compound & case & method & remark & electromechanical coupling kt² [%] \\
\hline
wurtzite-type AlN with magnesium substituted on 8.33% and titanium on 8.33% of the cation sites & 0 GPa, Al40Mg4Ti4N48 quasirandom supercell, single configuration & LDA & the same calculation in r2SCAN+rVV10 missed its lab check & 11.9 \\
wurtzite Al0.67Sc0.33N doped with 16.7% La on the cation sites & (0001) growth plane, -1% biaxial strain, disorder represented by a single quasi-random Al24Sc16La8N48 supercell & r2SCAN+rVV10 & this method missed its lab check & 10.5 \\
wurtzite AlN doped with 33.3% In on the cation sites & (0001) growth plane, 0% biaxial strain, disorder represented by a single quasi-random Al32In16N48 supercell & GGA-PBEsol & the same calculation in r2SCAN+rVV10 missed its lab check & 5.2 \\
wurtzite Al0.83Sc0.17N with Y on 12.5% of the cation sites & stress-free, one quasi-random Al34Sc8Y6N48 cell & HSE06 & the same calculation in r2SCAN+rVV10 missed its lab check & 17.1 \\
wurtzite AlN with Ca on 25% of the cation sites and Ti on 25% of the cation sites & stress-free, one quasi-random Al24Ca12Ti12N48 cell & LDA & the same calculation in r2SCAN+rVV10 missed its lab check & 15.8 \\
wurtzite-phase AlN & (0001) thin film under -3% biaxial strain & LDA & the same calculation in r2SCAN+rVV10 missed its lab check & 3.4 \\
wurtzite ZnO with Hf on 4.17% of the cation sites and compensating vacancies on 4.17% of the cation sites & stress-free, one quasi-random Zn44Hf2O48 cell & r2SCAN+rVV10 & not checked against measurements & 8.9 \\
wurtzite Al0.75Sc0.25N with Si on 2.08% of the cation sites and C on 2.08% of the anion sites & stress-free, one quasi-random Al35Sc12SiCN47 cell & r²SCAN & the same calculation in r2SCAN+rVV10 missed its lab check & 15.7 \\
ZnO (wurtzite), Ti content 2.08% of cation sites, compensating cation vacancies 2.08% of cation sites & 0 GPa, Zn46TiO48 quasirandom supercell, single configuration & r2SCAN+rVV10 & not checked against measurements & 8.6 \\
wurtzite AlN doped with 16.7% B on the cation sites & (0001) growth plane, 0% biaxial strain, disorder represented by a single quasi-random Al40B8N48 supercell & LDA & the same calculation in r2SCAN+rVV10 missed its lab check & 5.5 \\
wurtzite GaN doped with 8.33% In on the cation sites & (0001) growth plane, +3% biaxial strain, disorder represented by a single quasi-random Ga44In4N48 supercell & LDA & not checked against measurements & 4.3 \\
wurtzite-type GaN with zinc substituted on 16.7% and titanium on 16.7% of the cation sites & 0 GPa, Ga32Zn8Ti8N48 quasirandom supercell, single configuration & LDA & not checked against measurements & 2.7 \\
wurtzite GaN doped with 33.3% Er on the cation sites & 0 GPa, Ga32Er16N48 quasirandom supercell, single configuration & r²SCAN & not checked against measurements & 9.8 \\
wurtzite-type AlN with magnesium substituted on 8.33% and tin on 8.33% of the cation sites & 0 GPa, Al40Mg4Sn4N48 quasirandom supercell, single configuration & HSE06 & the same calculation in r2SCAN+rVV10 missed its lab check & 8.4 \\
wurtzite GaN with Zn on 16.7% of the cation sites and Zr on 16.7% of the cation sites & (0001) film at -2% biaxial strain, one quasi-random Ga32Zn8Zr8N48 cell & r²SCAN & not checked against measurements & 3.1 \\
Al0.75Sc0.25N (wurtzite), Si content 6.25% of cation sites, compensating cation vacancies 2.08% of cation sites & (0001) growth plane, -3% biaxial strain, disorder represented by a single quasi-random Al32Sc12Si3N48 supercell & r²SCAN & the same calculation in r2SCAN+rVV10 missed its lab check & 5.5 \\
wurtzite-type ZnO with sodium substituted on 4.17% and yttrium on 4.17% of the cation sites & 0 GPa, Zn44Na2Y2O48 quasirandom supercell, single configuration & GGA-PBEsol & not checked against measurements & 10.6 \\
wurtzite ZnS with Mg on 8.33% of the cation sites & stress-free, one quasi-random Zn44Mg4S48 cell & r²SCAN & not checked against measurements & 0.4 \\
wurtzite GaN doped with 33.3% Sc on the cation sites & (0001) growth plane, 0% biaxial strain, disorder represented by a single quasi-random Ga32Sc16N48 supercell & LDA & not checked against measurements & 10.8 \\
wurtzite-type GaN with lithium substituted on 4.17% and phosphorus on 4.17% of the cation sites & 0 GPa, Ga44Li2P2N48 quasirandom supercell, single configuration & r2SCAN+rVV10 & not checked against measurements & 1.6 \\
wurtzite-type AlN with calcium substituted on 16.7% and zirconium on 16.7% of the cation sites & (0001) growth plane, +1% biaxial strain, disorder represented by a single quasi-random Al32Ca8Zr8N48 supercell & LDA & the same calculation in r2SCAN+rVV10 missed its lab check & 18.8 \\
wurtzite ZnO with Mg on 33.3% of the cation sites & (0001) film at -2% biaxial strain, one quasi-random Zn32Mg16O48 cell & LDA & not checked against measurements & 7.0 \\
AlN (wurtzite), B content 25% of all cation sites, adjacent basal planes filled in turn by B & fully relaxed Al36B12N48 supercell & GGA-PBEsol & the same calculation in r2SCAN+rVV10 missed its lab check & 5.9 \\
hexagonal wurtzite Al0.83Sc0.17N with compensating cation and N vacancies at sublattice site fractions of 2.08% and 2.08% respectively & 0 GPa, Al39Sc8N47 quasirandom supercell, single configuration & r2SCAN+rVV10 & this method missed its lab check & 14.6 \\